Simulation summary

We ran r2SCAN-D4/SMD//B3LYP-D4 on the solution-phase reaction H$_2$O + GeH(OH)(SiH$_3$)$_2$ → H$_2$ + Ge(OH)$_2$(SiH$_3$)$_2$ (solvent: water) (1 M undissociated species in pure water, implicit solvent only) (remark: checked against only a few measurements) and found that its Gibbs energy of reaction at 25 °C is -20.0 kJ/mol. We ran LC-ωPBE-D3(BJ)/SMD//B3LYP-D4 on H$_3$PO$_4$ + Ti(OH)$_3$(OTiF$_3$) → TiF$_3$(OP(O)(OH)$_2$) + Ti(OH)$_4$ in water (1 M undissociated species in pure water, implicit solvent only) (remark: checked against only a few measurements) and found that its Gibbs energy of reaction at 25 °C is 23.7 kJ/mol. We ran DLPNO-CCSD(T)/CBS//B3LYP-D4 plus ωB97M-V/SMD solvation on the aqueous reaction H2O + GeH2(OH)(GeH3) → H2 + GeH(OH)2(GeH3) (undissociated molecules at 1 mol/L in pure water, no explicit solvent) (remark: checked against only a few measurements) and found that its Gibbs energy of reaction at 25 °C is -18.1 kJ/mol. We ran DLPNO-CCSD(T)/CBS//B3LYP-D4 plus ωB97M-V/SMD solvation on the conversion of Si(NH$_2$)$_3$(N(CH$_3$)(SiH$_3$)) and H$_2$O into SiH$_3$(NHCH$_3$) and Si(OH)(NH$_2$)$_3$ in water (1 M undissociated species in pure water, implicit solvent only) (remark: checked against only a few measurements) and found that its Gibbs energy of reaction at 25 °C is -47.5 kJ/mol. When the solution-phase reaction H$_2$O + Ti(OH)$_3$(OTiF$_3$) → TiF$_3$(OH) + Ti(OH)$_4$ (solvent: water) (1 M undissociated species in pure water, implicit solvent only) is calculated with r2SCAN-D4/SMD//B3LYP-D4 (remark: checked against only a few measurements), the Gibbs energy of reaction at 25 °C is 15.3 kJ/mol. When the solution-phase reaction H$_2$O + Si(OSiH$_3$)$_4$ → SiH$_3$(OH) + Si(OH)(OSiH$_3$)$_3$ (solvent: water) (1 M undissociated species in pure water, implicit solvent only) is calculated with r2SCAN-D4/SMD//B3LYP-D4 (remark: checked against only a few measurements), the Gibbs energy of reaction at 25 °C is 7.2 kJ/mol. When the solution-phase reaction H$_2$O + Si(OH)$_2$(CH$_2$Cl)(OSiH$_3$) → SiH$_3$(OH) + Si(OH)$_3$(CH$_2$Cl) (solvent: water) (1 M undissociated species in pure water, implicit solvent only) is calculated with PBE0-D3(BJ)/SMD//B3LYP-D4 (remark: checked against only a few measurements), the Gibbs energy of reaction at 25 °C is 7.9 kJ/mol. When the solution-phase reaction HF + SiH$_3$Br → HBr + SiH$_3$F (solvent: water) (1 M undissociated species in pure water, implicit solvent only) is calculated with ωB97M-V/C-PCM//B3LYP-D4 (remark: checked against only a few measurements), the Gibbs energy of reaction at 25 °C is -31.6 kJ/mol. When the solution-phase reaction H$_2$O$_2$ + Ge(OH)(GeH$_3$)$_2$(SiH$_3$) → H$_2$O + Ge(OH)(GeH$_3$)(SiH$_3$)(OGeH$_3$) (solvent: water) (1 M undissociated species in pure water, implicit solvent only) is calculated with DLPNO-CCSD(T)/CBS//B3LYP-D4 plus ωB97M-V/SMD solvation (remark: checked against only a few measurements), the Gibbs energy of reaction at 25 °C is -367.6 kJ/mol. When the aqueous reaction HF + Si(OH)3(OP(O)(OH)2) → H3PO4 + SiF(OH)3 (undissociated molecules at 1 mol/L in pure water, no explicit solvent) is calculated with PBE0-D3(BJ)/SMD//B3LYP-D4 (remark: checked against only a few measurements; the continuum hydrates HF too weakly), the Gibbs energy of reaction at 25 °C is -39.8 kJ/mol. We ran DLPNO-CCSD(T)/CBS//B3LYP-D4 plus ωB97M-V/SMD solvation on the solution-phase reaction HF + SiF(NH$_2$)$_2$(NHSiH$_3$) → SiH$_3$(NH$_2$) + SiF$_2$(NH$_2$)$_2$ (solvent: water) (1 M undissociated species in pure water, implicit solvent only) (remark: checked against only a few measurements; the continuum hydrates HF too weakly) and found that its Gibbs energy of reaction at 25 °C is -76.4 kJ/mol. We ran PBE0-D3(BJ)/SMD//B3LYP-D4 on the reaction of Ti(OH)$_3$(NHTi(OH)$_3$) with H$_2$O in water to yield Ti(OH)$_3$(NH$_2$) and Ti(OH)$_4$ (1 M undissociated species in pure water, implicit solvent only) (remark: checked against only a few measurements) and found that its Gibbs energy of reaction at 25 °C is -71.9 kJ/mol. We ran ωB97M-V/SMD//B3LYP-D4 on the solution-phase reaction SiH$_3$F + H$_2$O → HF + SiH$_3$(OH) (solvent: water) (1 M undissociated species in pure water, implicit solvent only) (remark: checked against only a few measurements; the continuum hydrates HF too weakly) and found that its Gibbs energy of reaction at 25 °C is 32.3 kJ/mol and its electronic energy of reaction is 41.3 kJ/mol. We ran PBE0-D3(BJ)/SMD//B3LYP-D4 on the aqueous reaction H3FO6Si4 (SMILES F[Si]12O[SiH]3O[SiH](O[SiH](O3)O1)O2) + H2O → H5FO7Si4 (SMILES O[SiH]1O[SiH]2O[SiH](O1)O[Si](O)(F)O2) (1 M undissociated species in pure water, implicit solvent only) (remark: checked against only a few measurements) and found that its Gibbs energy of reaction at 25 °C is -63.2 kJ/mol. We ran LC-ωPBE-D3(BJ)/SMD//B3LYP-D4 on the aqueous reaction H2O + H4O6Si2 (SMILES O[Si]1(O)O[Si](O)(O)O1) → Si(OH)3(OSi(OH)3) (1 M undissociated species in pure water, implicit solvent only) (remark: checked against only a few measurements) and found that its Gibbs energy of reaction at 25 °C is -73.1 kJ/mol. When the reaction of Sn(OH)$_2$(CH$_3$)(OSn(OH)$_3$) with H$_2$O in water to yield Sn(OH)$_3$(CH$_3$) and Sn(OH)$_4$ (1 M undissociated species in pure water, implicit solvent only) is calculated with r2SCAN-D4/SMD//B3LYP-D4 (remark: checked against only a few measurements), the Gibbs energy of reaction at 25 °C is -4.8 kJ/mol. We ran ωB97M-V/SMD//B3LYP-D4 on the aqueous reaction SiH3F + H2O → SiH2F(OH) + H2 (undissociated molecules at 1 mol/L in pure water, no explicit solvent) (remark: checked against only a few measurements) and found that its Gibbs energy of reaction at 25 °C is -85.7 kJ/mol and its electronic energy of reaction is -73.6 kJ/mol. When the aqueous reaction HF + Si(SiH3)(OSiH3)3 → SiF(OSiH3)3 + SiH4 (undissociated molecules at 1 mol/L in pure water, no explicit solvent) is calculated with r2SCAN-D4/SMD//B3LYP-D4 (remark: checked against only a few measurements; the continuum hydrates HF too weakly), the Gibbs energy of reaction at 25 °C is -155.5 kJ/mol. We ran DLPNO-CCSD(T)/CBS//B3LYP-D4 plus ωB97M-V/SMD solvation on the reaction CH$_3$C(O)OOH + [SiH$_2$(BH$_3$)(SiH$_2$OH)]⁻ = CH$_3$COOH + [SiH$_2$(BH$_3$)(OSiH$_2$OH)]⁻ (aqueous, as written) (1 M undissociated species in pure water, implicit solvent only) (remark: checked against only a few measurements) and found that its Gibbs energy of reaction at 25 °C is -542.8 kJ/mol. We ran r2SCAN-D4/SMD//B3LYP-D4 on the aqueous reaction HF + SiH(OH)(GeH3)(SiH3) → SiF(OH)(GeH3)(SiH3) + H2 (undissociated molecules at 1 mol/L in pure water, no explicit solvent) (remark: checked against only a few measurements; the continuum hydrates HF too weakly) and found that its Gibbs energy of reaction at 25 °C is -113.9 kJ/mol. We ran DLPNO-CCSD(T)/CBS//B3LYP-D4 plus ωB97M-V/SMD solvation on the aqueous reaction CH3C(O)OOH + GeH(GeH3)2(SiH3) → CH3COOH + Ge(OH)(GeH3)2(SiH3) (undissociated molecules at 1 mol/L in pure water, no explicit solvent) (remark: checked against only a few measurements) and found that its Gibbs energy of reaction at 25 °C is -355.7 kJ/mol. When the solution-phase reaction H$_2$O$_2$ + SiH$_2$(OH)(SiH$_2$SiH$_3$) → H$_2$O + SiH$_2$(OH)(OSiH$_2$SiH$_3$) (solvent: water) (1 M undissociated species in pure water, implicit solvent only) is calculated with ωB97M-V/SMD//B3LYP-D4 (remark: checked against only a few measurements), the Gibbs energy of reaction at 25 °C is -523.4 kJ/mol and the electronic energy of reaction is -541.1 kJ/mol. When the solution-phase reaction CH$_3$C(O)OOH + Si(OH)$_3$(SiH$_2$OH) → CH$_3$COOH + Si(OH)$_3$(OSiH$_2$OH) (solvent: water) (1 M undissociated species in pure water, implicit solvent only) is calculated with r2SCAN-D4/SMD//B3LYP-D4 (remark: checked against only a few measurements), the Gibbs energy of reaction at 25 °C is -567.7 kJ/mol. When the reaction of Hf(OH)$_3$(OHf(OH)$_3$) with HF in water to yield HfF(OH)$_3$ and Hf(OH)$_4$ (1 M undissociated species in pure water, implicit solvent only) is calculated with ωB97M-V/SMD//B3LYP-D4 (remark: checked against only a few measurements; the continuum hydrates HF too weakly), the Gibbs energy of reaction at 25 °C is -49.7 kJ/mol and the electronic energy of reaction is -29.5 kJ/mol.